formula, space group, case, functional, remark, result, experimental value
rhombohedral NaSnCl₃(011̄2) surface, R3c, -, r2SCAN+rVV10, -, surface energy per unit area 0.17 J/m2, -
ReB3, P-6m2, -, "Meep, on r2SCAN", -, extinction ratio of the wire grid at 193 nm 28.7 dB; wire-grid polarizer transmittance at 193 nm 28 %, -
BaCu2O4, Cmmm, "temperature: 900, bands: hse06, carriers: electrons, doping: 19", "AMSET without the carriers' screening of phonons (r2SCAN's bands fitted to HSE06's, with spin-orbit coupling)", -, AMSET electron drift mobility at T = 900 K 2 cm²/(V s); AMSET-calculated n-type mobility at 900 K along the axis with the second-highest mobility 2 cm²/(V s); polar optical phonon (POP) fraction of intrinsic electron scattering at 900 K 99 %; electron POP scattering rate at 900 K (undoped crystal) 753.0 per ps; μn from AMSET at 900 K and 10¹⁹ electrons/cm³ 2 cm²/(V s); electrical conductivity at an electron concentration of 10¹⁹ cm⁻³ and 900 K (AMSET) 3 S/cm, -
tetragonal Sc₂FeC₂, I4/mmm, "double counting: fixed, bands: r2scan, kelvin: 600", r2SCAN+DMFT at 600 K with a fixed double counting, -, resistivity change with the assumed scattering rate scaled by 0.1 62 %, -
cubic WFeSi(100) surface, F4̄3m, without spin polarization, r²SCAN, may be polar, surface energy per unit area 3.44 J/m2, -
tetragonal AgGaTe₂, I4̄2d, -, r²SCAN, -, bulk modulus 46 GPa, bulk modulus = 35.7 GPa (chalcopyrite)
ZrSn3O8, Immm, temperature: 300, Boltzmann equation in r2SCAN, -, "mean κ_lat at T = 300 K obtained by solving the phonon Boltzmann equation with r2SCAN force constants 28.22 W/m-K; smallest eigenvalue of the κL tensor at 300 K (r2SCAN-BTE) 25.43 W/m-K; lattice thermal conductivity anisotropy ratio κ_max/κ_min at 300 K (BTE, r2SCAN) 1.32; r2SCAN BTE mode-averaged phonon linewidth normalized by frequency at 300 K 1.00 %; fraction of the phonon thermal conductivity carried by interband tunneling at 300 K (r2SCAN BTE) 1.00 %", -
triclinic BaTeF₆, P1̄, -, HSE, -, calculated bandgap 5.64 eV, -
rhombohedral TlCu₃In₆SiTe₁₃, R3, -, an optimally tuned hybrid (PBE-based), -, SR exact-exchange weight from optimal tuning 27.0 %; spread of the WF selected for tuning 3.26 Å², -
orthorhombic MgPtGe, Pnma, -, r²SCAN, -, E_form -0.65 eV atom⁻¹, -
triclinic Cs₅NiO₂(O₂)₂, P1̄, -, r2SCAN+U, -, bulk modulus 25 GPa, -
cubic Bi₂Ge₂O₇, Fd3̄m, -, "HSE06, of the electrons alone, at long wavelengths", -, Δn 0.000; index of refraction (n) 2.286, -